Calculated properties

Q: What does HSE06 give for the V_Ce^0 defect (17-fold site) in B6Ce5Fe2 in No. 166 (52-atom simulation cell, with respect to the elemental phases) (remark: doubtful: it includes the strain energy of another functional's geometry)?
A: The energy of formation is 1.43 eV.

Q: What does HSE06 give for Fe3Mn2Ni3Pt2 in No. 99 (remark: not the ground state)?
A: The electronic DOS in a window of about ±0.2 eV centered on the Fermi energy is 0.265 states/eV per atom, the spin polarisation near the Fermi level is -14.88 % and the maximum local spin moment is 4.297 Bohr magnetons.

Task: estimate the r²SCAN result for In2N3Sc in No. 156 (remark: doubtful).
Answer: hole effective mass (harmonic mean over directions) 0.728 mₑ

Q: What does r²SCAN give for Ga2Hf3Ni4Sb2Zr in No. 5?
A: The cell volume per atom is 17.7 Å³ per atom.

Q: What does r²SCAN+rVV10 give for Ag2Sc2Se3Sr2Te3 in No. 38?
A: The hole effective mass (harmonic mean over directions) is 0.359 mₑ.

Q: What does PBEsol give for AgAuCuIn2 in No. 156 (remark: doubtful)?
A: The electronic DOS in a window of about ±0.4 eV centered on the Fermi energy is 0.251 states/eV per atom.

Q: What does PET-OMat-S (machine-learned potential) give for AgSr8 (001) in No. 139 (8.8-Å-thick slab)?
A: The E_surf is 0.26 J m⁻².

Q: What does PET-OMAD-S (machine-learned potential) give for the Sb_Te defect (site 2 of 3) in Hf2NbS3Te3 in No. 156 (1/12 substitution) (remark: doubtful: it includes the strain energy of another functional's geometry)?
A: The ΔE_sub is 1.08 eV.